transition-state theory on optB88-vdW//r²SCAN+rVV10 (no better than guessing on published processes) predicts that the initial uptake of SiH2I2 after the inhibitor aniline (100 Pa; a layer with a one-molecule gap in each cell wherever it stays) on bare W(110) vs. amorphous Si3N4, NH2 and NH densities 4.3 and 4.3 nm⁻² (precursor partial pressure 10 Pa) (remark: r2SCAN+rVV10 missed its lab check on sticking probabilities; first steps on ideal surfaces, not a film's selectivity; one patch of a glass that a learned potential made; the slab has a lower form; this approach missed its lab check on selectivity; uptake on W(110) may be too high) has a lg of the substrate-to-substrate uptake rate ratio, W(110) divided by Si3N4, T = 250 °C of 1.0, a lg of the substrate-to-substrate uptake rate ratio, W(110) divided by Si3N4, T = 400 °C of 2.1 and a lg of the substrate-to-substrate uptake rate ratio, W(110) divided by Si3N4, T = 550 °C of 2.7.